DFT results

Q: What does r2SCAN+rVV10 give for a bilayer of ZrSSe (S-Zr-Se from the bottom) sliding from AbC AcB to AbC BaC stacking (stacking notation starts at the bottom, capitals mark anions) (remark: not checked against measurements)?
A: The interlayer sliding barrier, starting from the AbC AcB stacking is 11.24 meV per unit cell and the interlayer shear strength τs out of AbC BaC stacking is 254 MPa.

Q: What does optB86b-vdW give for R-type 2L-WS₂ in a sliding-induced stacking transition from AbA BcB to AbA CaC (1 GPa pressure applied perpendicular to the layers, first letter is the lowest site, anion sites in capitals) (remark: not checked against measurements; this method probably binds layers somewhat too strongly)?
A: The sliding activation barrier Ea is 20.45 meV per unit cell and the activation energy per unit area for layer sliding is 2.352 meV/Å².

Task: estimate the r2SCAN+rVV10 result for α-In₂Se₃-prototype Al₂Se₃ bilayer (top layer fourfold side down, bottom layer fourfold side up) sliding from AcBbA BcCaB to AcBbA CaAbC (stacking notation starts at the bottom, capitals mark anions) (remark: not checked against measurements; a change to the β form may be easier than sliding).
Answer: sliding activation barrier Ea 13.12 meV per unit cell and activation energy per unit area for layer sliding 1.079 meV/Å²

Task: estimate the r2SCAN+rVV10 result for a parallel bilayer of GaSe-type InS on SnSe2 sliding from AbC AbbA to AbC BccB stacking (stacking sequence read from the bottom up, capital letters denote anions, lattice-matched by strain) (remark: not checked against measurements).
Answer: ΔE_slide out of AbC BccB stacking 17.58 meV per unit cell, sliding barrier per area (out of AbC BccB stacking) 1.380 meV/Å², E_barrier for interlayer sliding out of AbC AbbA stacking 17.06 meV per unit cell and peak interlayer shear stress (out of AbC BccB stacking) 307 MPa